formula & system & theory & Z*(Ce), mean [e] & Z*(Zr), mean [e] & Z*(O), mean [e] \\
\hline
Pca2₁ ZrO$_{2}$ with 12.5% Ce on the cation sites & film orientation (111), +2% biaxial strain, Zr$_{28}$Ce$_{4}$O$_{64}$ simulation cell, one quasi-random structure & r2SCAN+rVV10 & 5.53 & 5.43 & -2.72 \\